Relaxed structures from a DFT study of these cases:
- the reaction Li* + DME(g) → Li(DME)* (DME = 1,2-dimethoxyethane) at a top Li atom (originally bonded to 5 F) on LiF(100)
- the reaction Li(DME)* + F* → Li vacancy + LiF(DME)(g) (DME = 1,2-dimethoxyethane) at a top Li atom (originally bonded to 5 F) on LiF(100)
- the reaction Li* + F* → Li vacancy + LiF(g) at a top Li atom (originally bonded to 5 F) on LiF(100)
- the reaction Li* + F* + DME(g) → Li vacancy + LiF(DME)(g) (DME = 1,2-dimethoxyethane) at a top Li atom (originally bonded to 5 F) on LiF(100)
- the etch reaction LiF(s) + DME(g) → LiF(DME)(g) (DME = 1,2-dimethoxyethane) of bulk LiF (Fm-3m)
- a top Li atom (originally bonded to 5 F) carrying 1 DME (DME = 1,2-dimethoxyethane) on LiF(100)

They can include metastable forms and reference structures, such as a clean host or a free molecule. Learned potentials proposed many of the starting structures, and made any amorphous part.

A slab (C4F75H10Li75O2), relaxed in r2SCAN+rVV10 with the first 60 atoms held:
166
Lattice="11.5842 0 0 -5.4514 10.2214 0 0 0 27.5" pbc="T T F"
F 0 0 6
F 2.726 0.682 6
F 5.452 1.363 6
F 8.177 2.044 6
F -0.681 2.726 6
F 2.045 3.407 6
F 4.77 4.088 6
F 7.496 4.77 6
F -1.363 5.451 6
F 1.363 6.133 6
F 4.089 6.814 6
F 6.814 7.496 6
F -2.044 8.177 6
F 0.682 8.859 6
F 3.407 9.54 6
Li 7.155 0.34 6.057
Li 9.881 1.022 6.057
Li 1.022 1.703 6.057
Li 3.748 2.385 6.057
Li 6.473 3.066 6.057
Li 9.199 3.748 6.058
Li 0.341 4.429 6.057
Li 3.066 5.111 6.057
Li 5.792 5.792 6.057
Li -3.066 6.473 6.057
Li -0.341 7.155 6.058
Li 2.385 7.836 6.057
Li 5.111 8.518 6.057
Li -3.748 9.199 6.057
Li -1.022 9.881 6.058
Li 0 0 7.998
F 7.155 0.341 8.009
Li 2.725 0.681 7.998
F 9.881 1.022 8.008
Li 5.451 1.363 7.999
F 1.023 1.704 8.008
Li 8.177 2.044 7.998
F 3.748 2.385 8.009
Li -0.682 2.725 7.998
F 6.474 3.067 8.008
Li 2.044 3.407 7.998
F 9.2 3.748 8.008
Li 4.77 4.088 7.998
F 0.341 4.429 8.008
Li 7.495 4.77 7.998
F 3.067 5.111 8.009
Li -1.363 5.451 7.998
F 5.793 5.792 8.008
Li 1.363 6.133 7.998
F -3.066 6.474 8.008
Li 4.088 6.814 7.998
F -0.34 7.155 8.008
Li 6.814 7.495 7.998
F 2.385 7.837 8.009
Li -2.045 8.177 7.998
F 5.111 8.518 8.008
Li 0.681 8.858 7.998
F -3.747 9.199 8.008
Li 3.407 9.54 7.998
F -1.022 9.881 8.008
F -0.001 0 9.995
Li 7.159 0.34 9.992
F 2.726 0.682 9.992
Li 9.882 1.019 9.993
F 5.45 1.363 9.991
Li 1.021 1.701 9.992
F 8.178 2.044 9.992
Li 3.749 2.389 9.992
F -0.681 2.726 9.993
Li 6.473 3.07 9.991
F 2.044 3.407 9.992
Li 9.197 3.75 9.992
F 4.77 4.089 9.995
Li 0.342 4.429 9.99
F 7.495 4.771 9.995
Li 3.072 5.115 9.995
F -1.361 5.451 9.992
Li 5.791 5.795 10.002
F 1.363 6.132 9.992
Li -3.072 6.474 9.995
F 4.09 6.815 9.996
Li -0.34 7.154 9.989
F 6.813 7.496 9.997
Li 2.391 7.835 9.994
F -2.043 8.177 9.991
Li 5.112 8.515 10.003
F 0.68 8.859 9.992
Li -3.753 9.195 9.995
F 3.408 9.541 9.995
Li -1.024 9.881 9.988
F 7.151 0.344 11.975
Li 2.724 0.682 11.979
F 9.879 1.026 11.981
Li 5.449 1.362 11.975
F 1.024 1.707 11.976
Li 8.179 2.043 11.98
F 3.747 2.383 11.978
Li -0.681 2.723 11.982
F 6.473 3.062 11.972
Li 2.047 3.408 11.98
F 9.201 3.747 11.975
Li 4.778 4.109 12
F 0.341 4.43 11.979
Li 7.478 4.786 11.999
F 3.062 5.107 11.979
Li -1.365 5.452 11.981
F 5.791 5.79 11.993
Li 1.367 6.132 11.981
F -3.058 6.473 11.975
Li 4.116 6.82 12.016
F -0.339 7.154 11.977
Li 6.79 7.487 12.017
F 2.379 7.836 11.971
Li -2.046 8.174 11.979
F 5.111 8.522 11.993
Li 0.681 8.861 11.978
F -3.741 9.204 11.974
Li 3.423 9.531 11.999
F -1.023 9.881 11.976
Li 6.124 10.206 11.999
Li 7.154 0.34 13.917
Li 9.875 1.013 13.927
Li 1.022 1.711 13.909
Li 3.747 2.381 13.918
Li 6.46 3.056 13.886
Li 9.207 3.746 13.907
Li 0.34 4.432 13.922
Li 3.071 5.104 13.912
Li -3.068 6.477 13.914
Li -0.341 7.155 13.919
Li 2.377 7.848 13.889
Li -3.739 9.191 13.897
Li -1.02 9.878 13.918
F 0.015 0.026 13.99
F 2.727 0.681 14.001
F 5.452 1.357 13.994
F 8.171 2.052 14.001
F -0.684 2.73 13.995
F 2.041 3.406 13.997
F 4.765 4.062 13.997
F 7.512 4.759 13.988
F -1.361 5.453 13.996
F 1.359 6.134 14.002
F 4.056 6.806 13.985
F 6.856 7.503 13.977
F -2.034 8.18 13.995
F 0.678 8.857 13.99
F 3.38 9.551 13.98
Li 5.784 5.817 14.142
Li 5.117 8.523 14.107
H 7.008 4.087 16.064
H 3.6 7.267 16.228
O 5.194 8.475 16.178
H -4.843 9.76 16.295
O 5.787 5.674 16.38
C 6.375 4.474 16.858
C 4.391 7.569 16.912
H 7.112 8.128 16.907
C 6.353 8.916 16.861
H 5.604 3.74 17.12
C 5.118 6.348 17.427
H 6.994 4.673 17.742
H 3.943 8.079 17.778
H 4.371 5.689 17.895
H 6.105 9.246 17.878
H 5.845 6.617 18.207

A slab (C4F75H10Li75O2), relaxed in r2SCAN+rVV10 with the first 60 atoms held:
166
Lattice="11.5842 0 0 -5.4514 10.2214 0 0 0 27.5" pbc="T T F"
F 0 0 6
F 2.726 0.682 6
F 5.452 1.363 6
F 8.177 2.044 6
F -0.681 2.726 6
F 2.045 3.407 6
F 4.77 4.088 6
F 7.496 4.77 6
F -1.363 5.451 6
F 1.363 6.133 6
F 4.089 6.814 6
F 6.814 7.496 6
F -2.044 8.177 6
F 0.682 8.859 6
F 3.407 9.54 6
Li 7.155 0.34 6.057
Li 9.881 1.022 6.057
Li 1.022 1.703 6.057
Li 3.748 2.385 6.057
Li 6.473 3.066 6.057
Li 9.199 3.748 6.058
Li 0.341 4.429 6.057
Li 3.066 5.111 6.057
Li 5.792 5.792 6.057
Li -3.066 6.473 6.057
Li -0.341 7.155 6.058
Li 2.385 7.836 6.057
Li 5.111 8.518 6.057
Li -3.748 9.199 6.057
Li -1.022 9.881 6.058
Li 0 0 7.998
F 7.155 0.341 8.009
Li 2.725 0.681 7.998
F 9.881 1.022 8.008
Li 5.451 1.363 7.999
F 1.023 1.704 8.008
Li 8.177 2.044 7.998
F 3.748 2.385 8.009
Li -0.682 2.725 7.998
F 6.474 3.067 8.008
Li 2.044 3.407 7.998
F 9.2 3.748 8.008
Li 4.77 4.088 7.998
F 0.341 4.429 8.008
Li 7.495 4.77 7.998
F 3.067 5.111 8.009
Li -1.363 5.451 7.998
F 5.793 5.792 8.008
Li 1.363 6.133 7.998
F -3.066 6.474 8.008
Li 4.088 6.814 7.998
F -0.34 7.155 8.008
Li 6.814 7.495 7.998
F 2.385 7.837 8.009
Li -2.045 8.177 7.998
F 5.111 8.518 8.008
Li 0.681 8.858 7.998
F -3.747 9.199 8.008
Li 3.407 9.54 7.998
F -1.022 9.881 8.008
F 0.001 0.001 9.993
Li 7.153 0.341 9.99
F 2.727 0.682 9.997
Li 9.883 1.021 9.992
F 5.451 1.363 9.995
Li 1.025 1.7 9.993
F 8.176 2.045 9.992
Li 3.748 2.385 9.999
F -0.679 2.725 9.992
Li 6.471 3.069 9.993
F 2.045 3.407 9.995
Li 9.197 3.749 9.992
F 4.769 4.088 9.997
Li 0.343 4.429 9.991
F 7.495 4.769 9.993
Li 3.07 5.111 9.995
F -1.36 5.45 9.99
Li 5.792 5.793 9.999
F 1.364 6.132 9.994
Li -3.067 6.475 9.991
F 4.088 6.812 9.994
Li -0.342 7.157 9.994
F 6.814 7.495 9.993
Li 2.386 7.834 9.994
F -2.043 8.179 9.993
Li 5.112 8.516 9.991
F 0.681 8.86 9.994
Li -3.748 9.198 10
F 3.404 9.542 9.99
Li -1.025 9.881 9.995
F 7.153 0.344 11.979
Li 2.717 0.661 12.006
F 9.878 1.025 11.973
Li 5.447 1.363 11.988
F 1.023 1.705 11.981
Li 8.176 2.047 11.979
F 3.748 2.385 11.987
Li -0.68 2.724 11.979
F 6.473 3.065 11.981
Li 2.049 3.408 11.986
F 9.203 3.745 11.973
Li 4.78 4.108 12.005
F 0.343 4.426 11.979
Li 7.478 4.782 11.993
F 3.066 5.108 11.986
Li -1.357 5.451 11.976
F 5.79 5.789 11.987
Li 1.366 6.134 11.988
F -3.058 6.469 11.963
Li 4.102 6.804 11.997
F -0.338 7.154 11.977
Li 6.814 7.496 11.996
F 2.383 7.838 11.977
Li -2.059 8.189 11.996
F 5.102 8.522 11.962
Li 0.679 8.857 11.987
F -3.746 9.202 11.986
Li 3.402 9.541 11.975
F -1.021 9.883 11.984
Li -5.433 10.21 11.994
Li 7.152 0.34 13.924
Li 9.872 1.022 13.908
Li 1.017 1.702 13.909
Li 3.748 2.386 13.92
Li 6.479 3.069 13.909
Li 9.208 3.748 13.909
Li 0.344 4.43 13.925
Li 3.07 5.121 13.933
Li -3.055 6.472 13.869
Li -0.339 7.153 13.926
F 6.814 7.496 13.942
Li 2.384 7.839 13.926
Li 5.099 8.519 13.869
Li -1.026 9.871 13.935
F 11.558 0.005 13.982
F 2.73 0.688 14.015
F 5.454 1.366 14.003
F 8.177 2.047 13.997
F -0.681 2.723 13.997
F 2.042 3.404 14.005
F 4.767 4.082 14.016
F 7.523 4.765 13.982
F -1.359 5.446 13.988
F 1.361 6.131 13.993
F 4.074 6.833 13.985
F -2.03 8.159 13.986
F 0.683 8.86 13.994
F 3.403 9.546 13.988
Li 5.793 5.82 14.118
Li -3.749 9.17 14.12
H 7.96 6.739 16.115
H 5.667 8.251 16.118
H 0.214 0.569 16.43
H 1.978 0.82 16.398
H 5.515 3.946 16.396
H 7.279 4.196 16.427
O 6.073 5.891 16.354
O -4.03 9.097 16.358
C 1.177 0.202 16.801
C 6.316 4.564 16.798
C 7.09 6.785 16.78
C 6.537 8.202 16.783
H 7.428 6.501 17.784
H 6.2 8.484 17.788
H 1.186 0.25 17.895
H 6.308 4.518 17.892

A slab (C4F75H10Li75O2), relaxed in r2SCAN+rVV10 with the first 60 atoms held:
166
Lattice="11.5842 0 0 -5.4514 10.2214 0 0 0 27.5" pbc="T T F"
F 0 0 6
F 2.726 0.682 6
F 5.452 1.363 6
F 8.177 2.044 6
F -0.681 2.726 6
F 2.045 3.407 6
F 4.77 4.088 6
F 7.496 4.77 6
F -1.363 5.451 6
F 1.363 6.133 6
F 4.089 6.814 6
F 6.814 7.496 6
F -2.044 8.177 6
F 0.682 8.859 6
F 3.407 9.54 6
Li 7.155 0.34 6.057
Li 9.881 1.022 6.057
Li 1.022 1.703 6.057
Li 3.748 2.385 6.057
Li 6.473 3.066 6.057
Li 9.199 3.748 6.058
Li 0.341 4.429 6.057
Li 3.066 5.111 6.057
Li 5.792 5.792 6.057
Li -3.066 6.473 6.057
Li -0.341 7.155 6.058
Li 2.385 7.836 6.057
Li 5.111 8.518 6.057
Li -3.748 9.199 6.057
Li -1.022 9.881 6.058
Li 0 0 7.998
F 7.155 0.341 8.009
Li 2.725 0.681 7.998
F 9.881 1.022 8.008
Li 5.451 1.363 7.999
F 1.023 1.704 8.008
Li 8.177 2.044 7.998
F 3.748 2.385 8.009
Li -0.682 2.725 7.998
F 6.474 3.067 8.008
Li 2.044 3.407 7.998
F 9.2 3.748 8.008
Li 4.77 4.088 7.998
F 0.341 4.429 8.008
Li 7.495 4.77 7.998
F 3.067 5.111 8.009
Li -1.363 5.451 7.998
F 5.793 5.792 8.008
Li 1.363 6.133 7.998
F -3.066 6.474 8.008
Li 4.088 6.814 7.998
F -0.34 7.155 8.008
Li 6.814 7.495 7.998
F 2.385 7.837 8.009
Li -2.045 8.177 7.998
F 5.111 8.518 8.008
Li 0.681 8.858 7.998
F -3.747 9.199 8.008
Li 3.407 9.54 7.998
F -1.022 9.881 8.008
F 0.001 0 9.995
Li 7.153 0.342 9.992
F 2.725 0.681 9.997
Li 9.883 1.022 9.99
F 5.451 1.362 9.993
Li 1.026 1.703 9.994
F 8.18 2.043 9.99
Li 3.748 2.386 10
F -0.68 2.725 9.994
Li 6.473 3.068 9.991
F 2.043 3.405 9.994
Li 9.198 3.75 9.994
F 4.77 4.089 9.993
Li 0.342 4.427 9.994
F 7.497 4.772 9.994
Li 3.068 5.109 9.991
F -1.364 5.453 9.994
Li 5.792 5.791 10
F 1.36 6.134 9.99
Li -3.07 6.474 9.994
F 4.09 6.816 9.993
Li -0.343 7.155 9.99
F 6.815 7.496 9.997
Li 2.387 7.835 9.992
F -2.045 8.177 9.995
Li 5.114 8.515 9.993
F 0.68 8.859 9.992
Li -3.748 9.199 9.998
F 3.409 9.54 9.993
Li -1.025 9.884 9.993
Li 0.005 0 11.987
F 7.159 0.338 11.974
Li 2.734 0.701 12.005
F 9.883 1.019 11.979
Li 5.434 1.375 11.994
F 1.021 1.701 11.985
Li 8.183 2.044 11.976
F 3.746 2.382 11.987
Li -0.679 2.728 11.987
F 6.482 3.062 11.963
Li 2.058 3.396 11.996
F 9.202 3.746 11.976
Li 4.77 4.089 11.996
F 0.338 4.431 11.977
Li 7.482 4.782 11.996
F 3.058 5.115 11.963
Li -1.366 5.45 11.987
F 5.794 5.795 11.987
Li 1.357 6.133 11.976
F -3.065 6.476 11.986
Li 4.106 6.803 11.994
F -0.343 7.158 11.979
Li 6.806 7.476 12.006
F 2.382 7.84 11.974
Li -2.049 8.177 11.987
F 5.112 8.52 11.981
Li 0.68 8.861 11.979
F -3.748 9.199 11.986
Li 3.408 9.538 11.979
F -1.023 9.879 11.98
Li 7.164 0.341 13.909
Li 9.884 1.023 13.925
Li 1.026 1.714 13.933
Li 6.485 3.064 13.87
Li 9.2 3.746 13.926
F 4.77 4.089 13.944
Li 0.339 4.431 13.926
Li 3.055 5.113 13.87
Li -3.07 6.463 13.932
Li -0.344 7.154 13.925
Li 2.376 7.836 13.909
Li 5.105 8.516 13.91
Li -3.747 9.199 13.919
Li -1.016 9.883 13.909
F 2.722 0.675 14.014
F 5.478 1.358 13.982
F 8.181 2.039 13.989
F -0.684 2.724 13.994
F 2.029 3.426 13.988
F 7.51 4.752 13.987
F -1.361 5.453 13.994
F 1.359 6.139 13.988
F 4.062 6.82 13.982
F 6.818 7.502 14.014
F -2.042 8.18 14.004
F 0.681 8.862 13.999
F 3.407 9.537 13.999
F 6.131 10.218 14.004
Li 3.749 2.414 14.12
Li 5.79 5.763 14.12
H 5.91 3.326 16.117
H 3.623 4.849 16.117
H 3.454 0.544 16.402
H 5.219 0.786 16.425
O 4.02 2.486 16.356
O 5.513 5.689 16.358
H 4.313 7.389 16.421
H 6.079 7.631 16.405
C 4.26 1.158 16.8
C 5.04 3.378 16.783
C 4.493 4.796 16.783
C 5.272 7.017 16.799
H 5.377 3.094 17.787
H 4.155 5.08 17.787
H 4.256 1.113 17.895
H 5.272 7.064 17.894

A molecule (C4FH10LiO2), relaxed in r2SCAN+rVV10:
18
C4FH10LiO2
Li -1.332 0.915 0.26
F -1.505 1.062 -1.362
O -0.926 -1.02 0.577
C -1.731 -1.795 -0.317
C 0.429 -0.956 0.134
C 1.123 0.062 1.006
O 0.534 1.355 0.863
C 1.08 2.102 -0.235
H -1.317 -2.803 -0.416
H -1.786 -1.29 -1.285
H -2.723 -1.856 0.125
H 0.906 -1.939 0.237
H 0.447 -0.652 -0.92
H 1.004 -0.212 2.057
H 2.192 0.104 0.771
H 0.633 3.092 -0.187
H 2.165 2.182 -0.119
H 0.806 1.649 -1.189

A molecule (C4FH10LiO2), relaxed in r2SCAN+rVV10:
18
C4FH10LiO2
Li 0.366 -0.368 -1.58
F 1.189 -0.026 -2.935
O -1.207 -0.508 -0.311
C -2.337 -1.366 -0.391
C -0.758 -0.318 1.029
C 0.359 0.692 0.985
O 1.298 0.211 0.043
C 2.349 1.128 -0.258
H -2.591 -1.465 -1.444
H -2.107 -2.352 0.025
H -3.184 -0.935 0.15
H -0.403 -1.274 1.434
H -1.579 0.049 1.656
H -0.023 1.671 0.663
H 0.81 0.804 1.979
H 1.937 2.112 -0.498
H 2.847 0.736 -1.141
H 3.034 1.209 0.592
